Relaxed structures from a DFT study of Hf on Si's site in GeSi3 (P-4m2)

They can include metastable forms and reference structures, such as a clean host or a free molecule. Learned potentials proposed many of the starting structures, and made any amorphous part.

A periodic cell (Ge12HfSi35), relaxed in r2SCAN with forces of up to 0.27 eV/Å left:
48
Lattice="-3.8855 -7.7711 -5.4926 3.8855 -7.7711 5.4926 -7.7711 3.8855 5.4926" pbc="T T T"
Si -5.834 -5.857 -2.786
Si -1.916 -9.756 -2.7
Si -1.879 -11.787 -1.414
Si -5.847 -7.761 -1.404
Si -1.932 -7.768 -1.435
Si -5.968 -3.874 -1.315
Si -1.828 -3.906 -1.326
Ge -3.875 -7.778 -0.032
Ge -3.902 -3.908 0.05
Ge -7.892 -3.895 0.056
Si -3.841 -9.746 1.319
Si 0.004 -9.63 1.362
Si -7.785 -5.869 1.409
Si -3.916 -5.878 1.425
Si -0.013 -5.782 1.384
Si -7.779 -1.931 1.42
Si -3.874 -1.93 1.391
Si 0.04 -1.698 1.395
Hf -0.041 -11.85 2.521
Si -5.772 -9.783 2.644
Si -1.948 -5.83 2.734
Si -9.745 -1.966 2.698
Si -5.824 -1.994 2.736
Si -1.918 -1.911 2.72
Si -1.966 -9.668 2.773
Si 1.957 -9.714 2.774
Si -5.873 -5.928 2.784
Si -5.839 -11.707 3.993
Si -5.88 -7.938 4.079
Si -1.955 -7.753 4.111
Si 1.95 -7.785 4.067
Si -5.81 -3.946 4.062
Si -1.912 -3.879 4.051
Si -5.814 -0.038 4.064
Ge -7.745 -11.323 5.377
Ge 0.043 -3.93 5.44
Ge -7.769 -3.806 5.434
Ge -7.758 -8.62 5.468
Ge -3.924 -7.795 5.472
Ge 0.013 -7.773 5.473
Ge -3.865 -3.909 5.457
Ge -3.886 -0.029 5.492
Ge -7.686 0.143 5.561
Si -3.902 -5.858 6.862
Si -0.009 -5.839 6.879
Si -3.882 -1.984 6.857
Si -1.95 -5.893 8.192
Si -5.849 -1.999 8.171

A periodic cell (Ge12HfSi35, charge -1, atomic moments summing to 0.4 μB), relaxed in r2SCAN with forces of up to 0.22 eV/Å left:
48
Lattice="-3.8855 -7.7711 -5.4926 3.8855 -7.7711 5.4926 -7.7711 3.8855 5.4926" pbc="T T T"
Si -5.822 -5.839 -2.792
Si -1.923 -9.756 -2.698
Si -1.883 -11.78 -1.418
Si -1.926 -7.76 -1.447
Si -5.847 -7.748 -1.408
Si -1.848 -3.922 -1.36
Si -5.961 -3.889 -1.307
Ge -0.003 -12.456 0.006
Ge -3.868 -7.783 -0.035
Ge -7.891 -3.889 0.044
Ge -3.9 -3.924 0.069
Si -3.848 -9.75 1.325
Si 0.001 -9.619 1.361
Si -7.789 -5.864 1.406
Si -3.911 -5.887 1.426
Si -0.008 -5.781 1.379
Si -7.785 -1.94 1.425
Si -3.875 -1.937 1.392
Si 0.037 -1.72 1.395
Hf -0.033 -11.82 2.551
Si -5.782 -9.779 2.653
Si -1.943 -5.837 2.734
Si -9.754 -1.979 2.672
Si -5.825 -1.986 2.734
Si -1.917 -1.907 2.722
Si -1.968 -9.684 2.769
Si -5.866 -5.93 2.777
Si -5.853 -11.707 3.993
Si -1.907 -3.876 4.039
Si -5.891 -7.927 4.083
Si -1.956 -7.769 4.108
Si 1.979 -7.79 4.074
Si -5.809 -3.944 4.056
Si -5.825 -0.033 4.069
Ge -7.727 -11.313 5.421
Ge 0.041 -3.935 5.441
Ge -7.769 -3.805 5.435
Ge -3.923 -7.8 5.475
Ge 0.024 -7.785 5.467
Ge -3.858 -3.913 5.452
Ge -3.889 -0.031 5.491
Ge -7.719 0.137 5.548
Si -3.898 -5.857 6.861
Si 0.002 -5.853 6.876
Si -3.886 -1.986 6.859
Si -1.942 -5.89 8.188
Si -5.848 -2.002 8.178
Si -5.804 -5.813 8.253

A periodic cell (Ge12HfSi35, charge -2, atomic moments summing to 0.7 μB), relaxed in r2SCAN:
48
Lattice="-3.8855 -7.7711 -5.4926 3.8855 -7.7711 5.4926 -7.7711 3.8855 5.4926" pbc="T T T"
Si -5.955 -5.846 -2.632
Si -1.952 -11.64 -1.48
Si -5.833 -7.8 -1.366
Si -1.858 -7.81 -1.351
Si -5.841 -3.883 -1.371
Si -1.857 -3.844 -1.338
Ge -3.845 -11.666 0.002
Ge -3.844 -7.777 0.005
Ge -7.764 -3.872 0.05
Ge -3.845 -3.882 0
Ge -7.758 -7.811 0.056
Si 0.002 -9.815 1.392
Si -3.871 -9.724 1.398
Si -7.737 -5.839 1.415
Si -3.832 -5.822 1.387
Si 0.031 -5.844 1.412
Si -3.831 -1.958 1.421
Si -7.69 -1.934 1.438
Si 0.04 -1.868 1.404
Hf 0.1 -13.638 1.482
Si -5.805 -9.73 2.743
Si -9.686 -5.794 2.736
Si -5.76 -5.813 2.725
Si -1.932 -9.744 2.751
Si 1.945 -5.861 2.767
Si -1.902 -5.841 2.76
Si -5.754 -1.945 2.766
Si -1.889 -1.937 2.755
Si -9.446 -1.933 2.945
Si -5.778 -11.694 4.036
Si -5.782 -7.76 4.032
Si 1.916 -7.849 4.011
Si -1.913 -7.8 4.076
Si -5.803 -3.895 4.089
Si -1.903 -3.884 4.076
Si -5.798 -0.005 4.094
Ge -7.767 -7.753 5.354
Ge -3.86 -7.79 5.493
Ge 0.036 -7.806 5.494
Ge -3.849 -3.897 5.497
Ge -7.712 -3.937 5.569
Ge -7.704 0.032 5.577
Si 0 -5.858 6.874
Si -3.881 -5.849 6.885
Si -3.889 -1.98 6.928
Si -5.828 -5.901 8.2
Si -1.919 -5.863 8.208
Ge -3.89 -3.96 10.826

A periodic cell (Ge12HfSi35, charge -2), relaxed in r2SCAN with forces of up to 0.14 eV/Å left:
48
Lattice="-3.8855 -7.7711 -5.4926 3.8855 -7.7711 5.4926 -7.7711 3.8855 5.4926" pbc="T T T"
Si -5.96 -5.844 -2.63
Si -1.944 -11.639 -1.472
Si -5.831 -7.797 -1.367
Si -1.864 -7.806 -1.355
Si -5.841 -3.881 -1.37
Si -1.863 -3.854 -1.34
Ge -3.848 -11.669 -0.005
Ge -3.845 -7.78 0.009
Ge -7.767 -3.874 0.043
Ge -3.847 -3.883 0.007
Ge -7.755 -7.806 0.056
Si 0.014 -9.786 1.397
Si -3.865 -9.73 1.396
Si 0.03 -5.85 1.42
Si -7.741 -5.835 1.414
Si -3.842 -5.827 1.391
Si -3.828 -1.952 1.418
Si -7.689 -1.94 1.437
Si 0.041 -1.899 1.404
Hf 0.088 -13.632 1.462
Si -5.799 -9.731 2.74
Si -1.925 -9.741 2.75
Si -9.685 -5.796 2.739
Si -5.768 -5.818 2.73
Si 1.95 -5.855 2.764
Si -1.908 -5.841 2.758
Si -5.751 -1.944 2.762
Si -1.889 -1.936 2.756
Si -9.452 -1.935 2.933
Si -5.787 -11.695 4.036
Si -5.778 -7.765 4.038
Si 1.925 -7.837 4.019
Si -1.913 -7.797 4.074
Si -5.801 -3.895 4.085
Si -1.912 -3.887 4.075
Si -5.792 -0.007 4.093
Ge -7.76 -7.722 5.36
Ge -3.854 -7.791 5.497
Ge 0.037 -7.8 5.491
Ge -3.855 -3.899 5.5
Ge -7.715 -3.924 5.556
Ge -7.704 0.011 5.565
Si -0.004 -5.856 6.876
Si -3.882 -5.85 6.887
Si -3.883 -1.977 6.925
Si -5.821 -5.894 8.214
Si -1.922 -5.864 8.21
Ge -3.886 -3.988 10.84

A periodic cell (Ge12HfSi35, charge -3, atomic moments summing to 0.4 μB), relaxed in r2SCAN with forces of up to 0.11 eV/Å left:
48
Lattice="-3.8855 -7.7711 -5.4926 3.8855 -7.7711 5.4926 -7.7711 3.8855 5.4926" pbc="T T T"
Si -5.98 -5.832 -2.655
Si -1.971 -11.633 -1.496
Si -5.854 -7.78 -1.403
Si -1.891 -7.796 -1.382
Si -5.883 -3.872 -1.396
Si -1.887 -3.839 -1.35
Ge -3.871 -7.769 -0.014
Ge -7.805 -3.866 0.029
Ge -3.882 -3.881 -0.011
Ge 0.023 -7.826 0.051
Ge 0.049 -3.875 0.076
Si -0.023 -9.812 1.364
Si -3.906 -9.716 1.376
Si -0.001 -5.871 1.407
Si -7.77 -5.831 1.395
Si -3.869 -5.821 1.374
Si -7.718 -1.938 1.426
Si -3.859 -1.947 1.4
Si 0.005 -1.876 1.377
Hf 0.074 -13.694 1.478
Si 1.908 -9.776 2.7
Si -5.835 -9.722 2.728
Si -1.958 -9.727 2.727
Si -9.719 -5.782 2.713
Si -5.794 -5.82 2.717
Si -1.936 -5.837 2.745
Si -5.775 -1.936 2.746
Si -1.916 -1.917 2.731
Si 1.92 -5.859 2.755
Si -9.473 -1.914 2.925
Si -5.828 -11.693 4.009
Si -5.818 -7.763 4.03
Si 1.895 -7.842 3.99
Si -1.955 -3.873 4.047
Si -1.936 -7.79 4.053
Si -5.839 -3.893 4.063
Si -5.815 -0.004 4.075
Ge -7.804 -7.791 5.367
Ge -3.878 -7.785 5.485
Ge 0.018 -7.795 5.474
Ge -3.893 -3.899 5.487
Ge 0.002 -3.89 5.468
Ge -3.884 -0.041 5.536
Si -0.031 -5.853 6.859
Si -3.915 -5.84 6.879
Si -3.92 -1.98 6.913
Si -1.946 -5.864 8.19
Ge -3.92 -3.988 10.805

A periodic cell (Ge12HfSi35, charge -4), relaxed in r2SCAN with forces of up to 0.17 eV/Å left:
48
Lattice="-3.8855 -7.7711 -5.4926 3.8855 -7.7711 5.4926 -7.7711 3.8855 5.4926" pbc="T T T"
Hf -3.757 -6.106 -3.935
Si -1.944 -9.653 -2.749
Si -5.969 -5.814 -2.671
Si -1.97 -11.648 -1.5
Si -5.872 -7.761 -1.416
Si -1.88 -7.766 -1.392
Si -5.869 -3.872 -1.385
Si -1.888 -3.809 -1.319
Ge -0.099 -11.818 -0.025
Ge -3.874 -7.757 -0.031
Ge -7.795 -3.868 0.034
Ge -3.885 -3.889 0.021
Ge 0.027 -7.835 0.069
Ge 0.035 -3.776 0.119
Si -0.029 -9.864 1.354
Si -3.894 -9.711 1.355
Si -7.784 -5.835 1.405
Si -3.901 -5.832 1.402
Si -0.018 -5.831 1.375
Si -7.7 -1.92 1.412
Si -3.851 -1.949 1.421
Si 0.017 -1.727 1.401
Si 1.899 -9.812 2.689
Si -5.821 -9.717 2.703
Si -1.954 -9.735 2.731
Si 1.893 -5.852 2.733
Si -1.943 -5.829 2.739
Si -1.903 -1.916 2.741
Si -5.825 -5.828 2.752
Si -5.771 -1.938 2.758
Si -9.41 -1.862 2.956
Si -5.763 -11.701 3.941
Si 1.879 -7.849 3.935
Si -1.942 -7.786 4.05
Si -1.957 -3.867 4.03
Si -5.892 -7.793 4.056
Si -5.831 -3.889 4.076
Si -5.841 0.003 4.09
Ge -0.005 -3.882 5.447
Ge -3.905 -7.783 5.461
Ge 0.031 -7.811 5.465
Ge -3.878 -3.903 5.498
Ge -3.896 -0.034 5.541
Si -0.016 -5.851 6.827
Si -3.918 -5.853 6.877
Si -3.93 -1.97 6.913
Si -1.931 -5.888 8.17
Ge -3.88 -3.958 10.662

A periodic cell (Ge12HfSi35, charge -1, net moment 1 μB), relaxed in HSE06 with forces of up to 0.11 eV/Å left:
48
Lattice="-3.8855 -7.7711 -5.4926 3.8855 -7.7711 5.4926 -7.7711 3.8855 5.4926" pbc="T T T"
Si -5.964 -5.827 -2.649
Si -1.984 -11.624 -1.473
Si -5.869 -7.777 -1.359
Si -5.87 -3.873 -1.363
Si -1.9 -7.794 -1.343
Si -1.898 -3.849 -1.344
Ge -3.878 -11.656 -0.002
Ge -3.884 -7.767 0.007
Ge -7.797 -3.858 0.041
Ge -3.878 -3.864 -0.002
Ge 0.029 -7.785 0.051
Ge 0.029 -3.868 0.053
Hf 0.064 -13.62 1.376
Si -0.02 -9.751 1.393
Si -3.889 -9.715 1.393
Si -7.774 -5.821 1.405
Si -3.864 -5.806 1.38
Si 0 -5.829 1.411
Si -7.723 -1.919 1.428
Si -3.855 -1.938 1.408
Si 0.007 -1.913 1.405
Si -5.828 -9.718 2.729
Si -9.719 -5.786 2.731
Si -5.796 -5.797 2.705
Si -1.954 -9.73 2.751
Si -1.94 -5.825 2.755
Si 1.921 -5.845 2.755
Si -5.784 -1.931 2.752
Si -1.924 -1.923 2.757
Si -9.502 -1.931 2.916
Si -5.801 -11.686 4.028
Si 1.896 -7.835 4.017
Si -5.81 -7.739 4.017
Si -1.948 -7.783 4.083
Si -5.826 -3.882 4.085
Si -1.938 -3.875 4.085
Si -5.825 0.009 4.093
Ge -7.794 -7.64 5.333
Ge -3.901 -7.777 5.483
Ge 0.007 -7.787 5.483
Ge -3.885 -3.888 5.494
Ge -3.908 -0.019 5.542
Si -3.908 -5.84 6.876
Si -0.019 -5.845 6.868
Si -3.912 -1.964 6.914
Si -5.852 -5.885 8.195
Si -1.945 -5.849 8.195
Ge -3.911 -4.042 10.813

A periodic cell (Ge12HfSi35, charge -2, net moment 2 μB), relaxed in HSE06:
48
Lattice="-3.8855 -7.7711 -5.4926 3.8855 -7.7711 5.4926 -7.7711 3.8855 5.4926" pbc="T T T"
Si -5.964 -5.844 -2.625
Si -1.948 -11.637 -1.474
Si -5.841 -7.798 -1.359
Si -5.849 -3.882 -1.363
Si -1.858 -7.808 -1.345
Si -1.857 -3.845 -1.332
Ge -3.845 -11.67 0
Ge -3.848 -7.779 0.004
Ge -3.849 -3.882 -0.001
Ge -7.76 -7.809 0.064
Ge -7.771 -3.869 0.051
Si 0.008 -9.795 1.382
Si -3.864 -9.729 1.394
Si -7.743 -5.834 1.415
Si -3.835 -5.823 1.383
Si 0.037 -5.845 1.412
Si -3.82 -1.954 1.413
Si -7.685 -1.933 1.44
Si 0.042 -1.889 1.392
Hf 0.099 -13.638 1.479
Si -5.799 -9.732 2.741
Si -1.924 -9.744 2.749
Si -9.693 -5.792 2.737
Si -5.764 -5.813 2.722
Si 1.948 -5.859 2.769
Si -1.904 -5.841 2.756
Si -5.745 -1.945 2.759
Si -1.883 -1.936 2.756
Si -9.437 -1.932 2.953
Si -5.782 -11.699 4.037
Si -5.789 -7.758 4.032
Si 1.924 -7.848 4.016
Si -1.915 -7.799 4.08
Si -5.798 -3.894 4.091
Si -1.905 -3.886 4.08
Si -5.793 -0.009 4.099
Ge -7.769 -7.732 5.352
Ge -3.865 -7.791 5.49
Ge 0.039 -7.8 5.488
Ge -3.852 -3.9 5.5
Ge -7.711 -3.925 5.562
Ge -7.704 0.017 5.569
Si -3.886 -5.852 6.884
Si -0.004 -5.859 6.875
Si -3.885 -1.98 6.928
Si -5.833 -5.899 8.206
Si -1.924 -5.867 8.206
Ge -3.887 -3.981 10.823

A periodic cell (Ge12HfSi35, charge -4, net moment 2 μB), relaxed in HSE06:
48
Lattice="-3.8855 -7.7711 -5.4926 3.8855 -7.7711 5.4926 -7.7711 3.8855 5.4926" pbc="T T T"
Ge -3.825 -7.579 -5.33
Hf -2.895 -5.816 -3.386
Si -5.617 -5.877 -2.853
Si -2.003 -9.787 -2.735
Si -2.18 -7.782 -1.582
Si -2.119 -3.855 -1.566
Si -5.862 -3.976 -1.463
Si -1.86 -11.692 -1.358
Si -5.914 -7.74 -1.422
Ge -0.162 -7.802 -0.066
Ge -7.821 -3.913 -0.099
Ge -0.129 -3.823 -0.057
Ge -3.975 -7.821 0.009
Ge -3.941 -3.852 -0.012
Ge 0.062 -11.851 0.167
Si -7.966 -1.913 1.199
Si -3.913 -5.825 1.346
Si -0.015 -5.818 1.318
Si -0.026 -9.751 1.355
Si -3.939 -9.749 1.423
Si -7.851 -5.814 1.371
Si -3.969 -1.922 1.415
Si -0.05 -1.888 1.367
Si -1.952 -9.761 2.735
Si 1.916 -9.636 2.735
Si -5.867 -5.805 2.677
Si -1.945 -5.819 2.691
Si -6.021 -1.908 2.689
Si -1.988 -1.92 2.739
Si -5.887 -9.73 2.758
Si 1.889 -5.832 2.762
Si -8.529 -1.94 3.544
Si -1.923 -7.77 4.012
Si -5.922 -7.724 4.041
Si -5.937 -3.87 4.031
Si -5.923 0.029 4.049
Si -5.931 -11.714 4.053
Si 2.036 -7.738 4.127
Si -1.967 -3.879 4.061
Ge 0.021 -7.781 5.448
Ge -3.905 -7.716 5.353
Ge -3.954 -3.893 5.449
Ge 0.009 -3.909 5.476
Ge -3.97 -0.005 5.478
Si 0.085 -5.863 6.881
Si -3.911 -5.844 6.851
Si -3.95 -1.952 6.88
Si -1.919 -5.838 8.157

A periodic cell (Ge12HfSi35, charge -4), relaxed in HSE06 with forces of up to 0.13 eV/Å left:
48
Lattice="-3.8855 -7.7711 -5.4926 3.8855 -7.7711 5.4926 -7.7711 3.8855 5.4926" pbc="T T T"
Hf -2.878 -5.872 -3.427
Si -5.601 -5.882 -2.835
Si -2.008 -9.751 -2.722
Si -2.159 -3.884 -1.612
Si -2.188 -7.763 -1.544
Si -5.849 -3.976 -1.451
Si -1.875 -11.676 -1.352
Si -5.919 -7.749 -1.402
Ge -0.146 -7.763 -0.051
Ge -7.817 -3.885 -0.095
Ge -0.167 -3.798 -0.093
Ge -3.942 -3.884 0.004
Ge 0.075 -15.369 0.119
Ge -3.977 -7.831 0.053
Ge 0.028 -11.845 0.206
Si -7.919 -1.872 1.192
Si -0.024 -9.74 1.344
Si -0.026 -5.767 1.318
Si -3.946 -9.769 1.445
Si -7.855 -5.785 1.385
Si -3.936 -5.827 1.386
Si -3.949 -1.959 1.405
Si -0.048 -1.88 1.377
Si -1.947 -9.772 2.735
Si -5.883 -5.826 2.699
Si -1.947 -5.811 2.688
Si -5.992 -1.922 2.685
Si -1.978 -1.927 2.745
Si -5.89 -9.748 2.755
Si 1.884 -5.819 2.758
Si -8.502 -1.974 3.503
Si -5.911 -11.721 4.04
Si -5.956 -7.751 4.05
Si -1.915 -7.767 3.995
Si -5.927 -3.883 4.03
Si -5.937 0.023 4.044
Si 2.035 -7.75 4.107
Si -1.97 -3.884 4.06
Ge -3.903 -7.695 5.327
Ge -3.953 -3.874 5.449
Ge 0.026 -7.79 5.451
Ge -0.005 -3.91 5.48
Ge -3.986 0.019 5.487
Si -3.905 -5.821 6.84
Si 0.102 -5.862 6.883
Si -3.951 -1.941 6.879
Si -5.848 -5.771 8.206
Si -1.913 -5.846 8.153

A periodic cell (Ge12HfSi35, charge -3, net moment 1 μB), relaxed in HSE06:
48
Lattice="-3.8855 -7.7711 -5.4926 3.8855 -7.7711 5.4926 -7.7711 3.8855 5.4926" pbc="T T T"
Hf -2.918 -5.834 -3.389
Si -5.639 -5.885 -2.846
Si -2.005 -9.763 -2.73
Si -2.106 -3.838 -1.565
Si -2.159 -7.789 -1.531
Si -5.86 -3.976 -1.456
Si -1.871 -11.68 -1.357
Si -5.919 -7.748 -1.41
Ge -7.824 -3.903 -0.101
Ge -0.135 -3.801 -0.057
Ge -3.981 -7.828 0.025
Ge -0.143 -7.793 -0.042
Ge -3.943 -3.876 -0.016
Ge 0.077 -15.34 0.122
Ge 0.043 -11.858 0.169
Si -7.928 -1.897 1.192
Si -0.015 -5.795 1.319
Si -3.94 -9.759 1.428
Si -0.031 -9.762 1.354
Si -7.853 -5.804 1.372
Si -3.916 -5.832 1.36
Si -3.959 -1.947 1.4
Si -0.054 -1.857 1.378
Si -1.957 -9.765 2.739
Si 1.917 -9.634 2.719
Si -5.874 -5.815 2.68
Si -1.943 -5.818 2.691
Si -6.008 -1.922 2.698
Si -1.992 -1.923 2.742
Si -5.89 -9.735 2.751
Si 1.889 -5.823 2.755
Si -8.515 -1.949 3.523
Si -5.915 -11.718 4.036
Si -1.921 -7.772 4.014
Si -5.935 -7.737 4.042
Si -5.932 -3.885 4.039
Si 2.036 -7.737 4.122
Si -1.969 -3.883 4.06
Si -5.926 0.03 4.052
Ge -3.912 -7.708 5.342
Ge 0.025 -7.789 5.447
Ge -3.951 -3.884 5.446
Ge 0.001 -3.91 5.472
Ge -3.976 0 5.48
Si -3.91 -5.833 6.843
Si 0.082 -5.863 6.87
Si -3.951 -1.951 6.877
Si -1.919 -5.844 8.15

A periodic cell (Ge12HfSi35, charge +2), relaxed in DD-RSH-CAM:
48
Lattice="-3.8855 -7.7711 -5.4926 3.8855 -7.7711 5.4926 -7.7711 3.8855 5.4926" pbc="T T T"
Si -5.94 -6.023 -2.81
Si -1.978 -11.658 -1.464
Si -5.877 -7.855 -1.372
Si -1.931 -7.811 -1.383
Si -5.925 -3.944 -1.366
Si -1.843 -3.905 -1.38
Ge -3.896 -7.793 -0.024
Ge -7.848 -3.912 0.043
Ge -3.872 -3.893 -0.018
Ge -0.016 -15.36 0.084
Si -3.877 -9.747 1.356
Si 0.031 -9.689 1.38
Si -7.763 -5.869 1.403
Si -3.867 -5.85 1.358
Si -0.003 -5.832 1.422
Si -7.703 -1.934 1.397
Si -3.862 -1.946 1.389
Si -0.001 -1.821 1.45
Hf -0.046 -12.224 2.373
Si -1.951 -9.776 2.724
Si -5.808 -9.717 2.7
Si -1.951 -5.872 2.73
Si -9.695 -5.819 2.734
Si -5.8 -5.799 2.689
Si -9.62 -2.069 2.703
Si -1.943 -1.993 2.747
Si -5.79 -1.949 2.74
Si -5.761 -7.751 3.984
Si -5.876 -11.595 4.105
Si -1.943 -7.82 4.065
Si 1.935 -7.731 4.144
Si -5.788 -3.896 4.059
Si -1.94 -3.939 4.068
Si -5.812 0.008 4.069
Ge -7.734 -7.886 5.276
Ge -7.743 -3.853 5.441
Ge -3.886 -7.788 5.472
Ge -0.032 -7.785 5.49
Ge -3.87 -3.902 5.484
Ge 0 -3.917 5.468
Ge -3.909 -0.047 5.524
Ge -7.7 0.051 5.54
Si -3.9 -5.84 6.878
Si -0.101 -5.83 6.896
Si -3.894 -1.983 6.902
Si -5.829 -1.96 8.232
Si -5.792 -5.842 8.267
Si -2.015 -5.806 8.267

A periodic cell (Ge12HfSi35, charge +1, net moment 1 μB), relaxed in DD-RSH-CAM with forces of up to 0.10 eV/Å left:
48
Lattice="-3.8855 -7.7711 -5.4926 3.8855 -7.7711 5.4926 -7.7711 3.8855 5.4926" pbc="T T T"
Si -5.909 -5.955 -2.792
Si -1.966 -11.679 -1.464
Si -5.857 -7.828 -1.396
Si -1.936 -7.805 -1.414
Si -1.831 -3.909 -1.357
Si -5.955 -3.934 -1.338
Ge -3.886 -7.794 -0.024
Ge -3.879 -3.894 0.008
Ge -0.016 -15.358 0.062
Ge -7.883 -3.897 0.059
Si 0.015 -9.676 1.349
Si -3.88 -9.749 1.361
Si -7.766 -5.867 1.401
Si -3.872 -5.855 1.373
Si 0.002 -5.84 1.418
Si -7.733 -1.931 1.415
Si -3.865 -1.942 1.392
Si 0.008 -1.827 1.399
Hf -0.038 -12.089 2.443
Si -1.957 -9.753 2.741
Si -5.814 -9.736 2.707
Si -1.947 -5.865 2.735
Si -9.706 -5.838 2.726
Si -5.81 -5.83 2.706
Si -9.664 -2.03 2.706
Si -5.798 -1.96 2.738
Si -1.927 -1.975 2.73
Si -5.792 -7.779 4.008
Si -5.89 -11.643 4.082
Si -1.934 -7.807 4.08
Si 1.961 -7.775 4.115
Si -5.79 -3.908 4.056
Si -1.938 -3.92 4.061
Si -5.809 -0.007 4.061
Ge -7.756 -7.951 5.333
Ge -7.754 -3.846 5.431
Ge -3.891 -7.794 5.472
Ge 0.003 -7.784 5.483
Ge -3.871 -3.903 5.483
Ge 0.004 -3.919 5.464
Ge -3.892 -0.038 5.504
Ge -7.686 0.041 5.555
Si -3.895 -5.851 6.871
Si -0.067 -5.839 6.886
Si -3.889 -1.974 6.889
Si -5.806 -5.846 8.25
Si -1.983 -5.826 8.24
Si -5.824 -1.985 8.226

A periodic cell (Ge12HfSi35), relaxed in DD-RSH-CAM with forces of up to 0.19 eV/Å left:
48
Lattice="-3.8855 -7.7711 -5.4926 3.8855 -7.7711 5.4926 -7.7711 3.8855 5.4926" pbc="T T T"
Si -5.994 -5.843 -2.598
Si -1.948 -11.645 -1.456
Si -1.873 -7.808 -1.352
Si -5.829 -3.869 -1.353
Si -1.871 -3.861 -1.352
Si -5.831 -7.811 -1.35
Ge -3.85 -11.667 0.008
Ge -7.765 -7.804 0.049
Ge -3.849 -7.777 0.01
Ge -7.758 -3.881 0.048
Ge -3.842 -3.881 0.005
Hf 0.026 -13.626 1.398
Si -3.86 -9.724 1.404
Si 0.01 -9.744 1.42
Si -7.734 -5.843 1.418
Si -3.827 -5.822 1.391
Si 0.037 -5.844 1.421
Si -3.831 -1.955 1.419
Si -7.686 -1.941 1.433
Si 0.039 -1.944 1.425
Si -5.8 -9.728 2.743
Si -9.682 -5.81 2.741
Si -5.762 -5.811 2.718
Si -1.932 -9.735 2.761
Si -1.904 -5.839 2.76
Si -5.758 -1.952 2.766
Si -1.902 -1.945 2.763
Si -9.493 -1.944 2.9
Si -5.755 -11.7 4.036
Si -5.752 -7.753 4.027
Si 1.928 -7.835 4.032
Si -1.909 -7.79 4.088
Si -5.794 -3.898 4.094
Si -1.905 -3.893 4.09
Si -5.793 -0.009 4.095
Ge -7.735 -7.629 5.334
Ge -3.853 -7.79 5.498
Ge 0.036 -7.803 5.495
Ge -7.716 -3.903 5.541
Ge -3.852 -3.898 5.498
Ge -7.712 -0.008 5.542
Si -0.012 -5.857 6.877
Si -3.879 -5.846 6.883
Si -3.872 -1.976 6.921
Si -5.818 -5.883 8.21
Si -1.931 -5.865 8.209
Si -5.808 -1.97 8.253
Ge -3.86 -4.072 10.817

A periodic cell (Ge12HfSi35, charge -1, net moment 1 μB), relaxed in DD-RSH-CAM with forces of up to 0.18 eV/Å left:
48
Lattice="-3.8855 -7.7711 -5.4926 3.8855 -7.7711 5.4926 -7.7711 3.8855 5.4926" pbc="T T T"
Si -5.967 -5.826 -2.647
Si -1.989 -11.625 -1.481
Si -5.868 -7.778 -1.364
Si -5.869 -3.871 -1.367
Si -1.899 -7.797 -1.347
Si -1.897 -3.846 -1.348
Ge -3.879 -11.655 -0.001
Ge -3.883 -7.767 0.007
Ge -7.795 -3.859 0.043
Ge -3.877 -3.863 -0.001
Ge 0.03 -7.787 0.053
Ge 0.031 -3.866 0.056
Hf 0.067 -13.62 1.381
Si -0.022 -9.752 1.403
Si -3.89 -9.714 1.399
Si -7.772 -5.823 1.41
Si -3.862 -5.806 1.384
Si -0.002 -5.829 1.417
Si -7.723 -1.919 1.433
Si -3.856 -1.939 1.415
Si 0.007 -1.911 1.416
Si -5.829 -9.717 2.727
Si -9.716 -5.786 2.731
Si -5.795 -5.797 2.704
Si -1.957 -9.73 2.753
Si -1.941 -5.825 2.756
Si 1.92 -5.846 2.755
Si -5.784 -1.931 2.754
Si -1.925 -1.923 2.758
Si -9.499 -1.931 2.92
Si -5.796 -11.684 4.022
Si 1.89 -7.836 4.009
Si -5.806 -7.739 4.01
Si -1.948 -7.782 4.078
Si -5.827 -3.883 4.079
Si -1.938 -3.875 4.08
Si -5.827 0.01 4.086
Ge -7.794 -7.631 5.326
Ge -3.9 -7.777 5.485
Ge 0.006 -7.788 5.485
Ge -3.885 -3.887 5.493
Ge -3.909 -0.02 5.541
Si -3.908 -5.838 6.88
Si -0.02 -5.845 6.871
Si -3.913 -1.964 6.918
Si -5.851 -5.886 8.193
Si -1.946 -5.848 8.194
Ge -3.912 -4.052 10.804

A periodic cell (Ge12HfSi35, charge -2, net moment 2 μB), relaxed in DD-RSH-CAM with forces of up to 0.14 eV/Å left:
48
Lattice="-3.8855 -7.7711 -5.4926 3.8855 -7.7711 5.4926 -7.7711 3.8855 5.4926" pbc="T T T"
Si -5.97 -5.844 -2.622
Si -1.954 -11.636 -1.483
Si -5.841 -7.8 -1.362
Si -5.849 -3.88 -1.366
Si -1.856 -7.81 -1.347
Si -1.856 -3.843 -1.334
Ge -3.846 -11.669 0
Ge -3.847 -7.779 0.005
Ge -3.848 -3.882 0
Ge -7.762 -7.811 0.063
Ge -7.771 -3.869 0.053
Si 0.005 -9.8 1.391
Si -3.865 -9.727 1.399
Si -7.741 -5.835 1.419
Si -3.832 -5.822 1.388
Si 0.036 -5.845 1.417
Si -3.822 -1.955 1.419
Si -7.683 -1.932 1.442
Si 0.041 -1.884 1.4
Hf 0.102 -13.64 1.491
Si -5.8 -9.732 2.741
Si -9.69 -5.79 2.736
Si -5.761 -5.811 2.721
Si -1.927 -9.744 2.751
Si 1.947 -5.86 2.769
Si -1.903 -5.841 2.758
Si -5.746 -1.945 2.762
Si -1.885 -1.935 2.756
Si -9.429 -1.931 2.958
Si -5.777 -11.699 4.028
Si 1.918 -7.851 4.007
Si -5.784 -7.758 4.024
Si -1.915 -7.799 4.075
Si -5.799 -3.895 4.085
Si -1.906 -3.885 4.075
Si -5.795 -0.007 4.093
Ge -7.769 -7.729 5.344
Ge -3.865 -7.79 5.49
Ge 0.037 -7.803 5.489
Ge -3.852 -3.899 5.499
Ge -7.709 -3.928 5.565
Ge -7.702 0.021 5.572
Si -3.885 -5.851 6.887
Si -0.005 -5.859 6.876
Si -3.887 -1.981 6.933
Si -5.832 -5.902 8.203
Si -1.924 -5.867 8.204
Ge -3.887 -3.985 10.814
